Simulation summary

formula	space group	case	method	remark	result
orthorhombic Ru2CuAl3 intermetallic	Cmmm	(010) facet, 6.2 Å film	DFT-LDA	-	density of states N(E) averaged over approximately E_F ± 0.2 eV 0.447 states/eV per atom
monoclinic SrMg4O5 (strontium magnesium oxide)	C2/m	-	DFT (PBEsol)	-	calculated bandgap energy 3.44 eV
SrSnS2	Cm	(010) surface, 8.8 Å film	r2SCAN meta-GGA	-	electron affinity χ 2.56 eV
orthorhombic Ca3CrN3 (calcium chromium nitride)	Cmcm	(001) facet, 7.5 Å film	PBEsol+DMFT	-	calculated bandgap energy 0.00 eV
chalcopyrite ZnSnP2	I-42d	Er-for-Sn substitution, 1 out of 8	HSE06 hybrid DFT	-	calculated energy of the lowest unoccupied state relative to the highest occupied state 0.000 eV
Ti3Se2	I4/mmm	-	DFT-LDA	-	density of states N(E) averaged over approximately E_F ± 0.2 eV 0.480 states/eV per atom
trigonal Ce2N2Se	P-3m1	-	DFT (PBEsol)	-	V/N 18.1 A^3/atom
tetragonal Nb3WMo4 intermetallic	P4/mmm	-	BEEF-vdW	doubtful: it includes the strain energy of another functional's geometry	formation enthalpy -0.11 eV per atom
tetragonal K4H3F(100) surface	I4/mmm	8.2 Å film	HSE06 hybrid DFT	-	E_vac − E_VBM 4.43 eV
orthorhombic Rb2Co2NiS4 (rubidium cobalt nickel sulfide)	Fmmm	Ni-site Pd (Pd_Ni), 1 in 4	r2SCAN meta-GGA	-	total spin magnetic moment of the cell 8 μ_B; maximum site-projected spin moment 1.023 μ_B
Pb8S7Se	Cmmm	Cl substituting for S (site 2 of 3), 1 in 14	DFT-LDA	doubtful	ΔE_sub -0.34 eV
tetragonal Au4InSnSb2 (gold indium tin antimonide)	I4/mmm	(100) facet, 11.3 Å film	r2SCAN meta-GGA	doubtful	density of states N(E) averaged over approximately E_F ± 0.2 eV 0.409 states/eV per atom
hexagonal Hf3PtCu2Zn3 intermetallic	P-62m	(10-10) facet, 11.8 Å film	DFT (PBEsol)	-	calculated bandgap energy 0.00 eV
cubic Pd2ZnIn intermetallic	Fm-3m	neutral Zn vacancy (V_Zn), 32-atom cell, from the pure elements	HSE06 hybrid DFT	doubtful: it includes the strain energy of another functional's geometry	defect formation enthalpy ΔH_f 1.51 eV
Pd7GaAs2	I4/mmm	(100) surface, 3.9 Å film	WC	-	density of states N(E) averaged over approximately E_F ± 0.2 eV 0.564 states/eV per atom
tetragonal InGaAl2N4 (indium gallium aluminum nitride)	I-4	neutral In-on-Ga antisite defect (In_Ga), 32-atom cell, from the pure elements	DFT (PBEsol)	-	defect formation enthalpy ΔH_f 1.37 eV